Task: estimate the PBE result for Mo3Ru (Fm-3m).
Answer: crystallographic density D$_x$ 10.50 g/cm3, average nearest-neighbour interatomic distance 2.713 Å, lattice parameter a 6.266 Å, average distance d$_{avg}$ from Mo to the 8 nearest atoms 2.713 Å and average distance d$_{avg}$ from Ru to the 8 nearest atoms 2.713 Å